Compound	System	Functional	Remark	E_CBM - E(-1/-2) [eV]	E(-1/-2) - E_VBM [eV]
oxygen interstitial defect in amorphous In-Ga-Zn oxide of metal composition In:Ga:Zn = 3:1:1	at a site where it relaxes in charge state 0 to a peroxide ion, with O–In bonds of 2.26, 2.29 and 2.31 Å on one O and 2.27 and 2.28 Å on the other	HSE06	a learned potential made the glass; not checked against measurements, and a related check on crystals missed; a single hole may be bound too weakly; one site in one model; includes a lasting rearrangement of the glass	0.47	1.53